## zinc metagermanate ilmenite
DFT-PBEsol results
cell length a: 4.984 Å
unit-cell parameter c: 13.83 Å
mass density: 6.230 g cm⁻³
mean NN distance: 1.903 Å
shortest bond length from Ge to its first coordination sphere: 1.881 Å
largest Ge–ligand distance in the first coordination shell: 1.941 Å
experimental value: a = 4.957, c = 13.86 Å (ilmenite type, high-pressure phase)

## CoPdPt₂Ge₂Si₂ (I4mm, #107)
DFT-PBEsol results
cell length a: 4.776 Å
unit-cell parameter c: 9.911 Å
mass density: 11.12 g cm⁻³
mean NN distance: 2.415 Å
shortest bond length from Co to its first coordination sphere: 2.283 Å
largest Co–ligand distance in the first coordination shell: 2.507 Å